An O atom (bonded to 2 In and 2 Zn; 3.42 Å from the defect) at an O vacancy holding two H (charge +2; as one H on metal and a hydroxyl; the missing O was bonded to 1 In, 1 Ga and 1 Zn; nearest metals Ga at 1.6 Å, Zn at 2.0 Å, Zn at 3.0 Å, In at 3.0 Å and In at 3.6 Å) in low-density amorphous InGaZnO₄ (5.24 g/cm³) was studied in LAK on r2SCAN geometries (remark: such values missed their lab check; a learned potential made the glass), where its C_Q (e²qQ/h) of ¹⁷O equals -1.49 MHz.